Simulation summary

Crystal; Space group; Method; Result
Mg3NPt; Pm-3m, no. 221; r2SCAN; "spectral position of the reflectivity minimum 700 nm; reflectivity at the dip wavelength 22 %"
Fe6O5F7; P1; r²SCAN+U; "⟨q_Bader⟩(Fe) 1.93 e; ⟨q_Bader⟩(O) -1.21 e; ⟨q_Bader⟩(F) -0.79 e"
Sm(NH2SO3)3·H2O; P-1; r²SCAN+rVV10; "elastic stiffness C45 -5.0 GPa; elastic stiffness C46 -1.9 GPa; elastic stiffness C56 5.1 GPa"
Al2C3Th2; Pnnm, no. 58; r2SCAN; "interband part of Im ε(ω) at a photon energy of 0.5 eV 2.1; interband part of Im ε(ω) at a photon energy of 0.75 eV 6.0; interband part of Im ε(ω) at a photon energy of 1 eV 11; interband part of Im ε(ω) at a photon energy of 1.25 eV 9.9; interband part of Im ε(ω) at a photon energy of 1.5 eV 15; interband part of Im ε(ω) at a photon energy of 2 eV 18"